Computed values

Crystal	Symmetry	System	Method	Remark	Largest spin moment on one atom [μB]
Ag2 Cu3 F8(110)	C2/m, monoclinic	15.3 Å thick	r2SCAN+rVV10	-	0.774
silver ferrite (AgFeO<sub>2</sub>)	C2/c, monoclinic	-	HSE06	doubtful: the run may have ended in a false, metastable or unconverged electronic or spin state	0.954